We ran r2SCAN on Li3PrSe3 (R-3) and found that its average atomic basin volume of lithium from Bader analysis is 3.9 Å^3, its average atomic basin volume of praseodymium from Bader analysis is 20.6 Å^3 and its average atomic basin volume of selenium from Bader analysis is 44.0 Å^3. We ran r2SCAN+rVV10 on MgK2SiSe4 (I-42m, tetragonal) and found that its average atomic basin volume of potassium from Bader analysis is 19.9 Å^3, its average atomic basin volume of magnesium from Bader analysis is 6.9 Å^3, its average atomic basin volume of silicon from Bader analysis is 8.6 Å^3 and its average atomic basin volume of selenium from Bader analysis is 38.1 Å^3.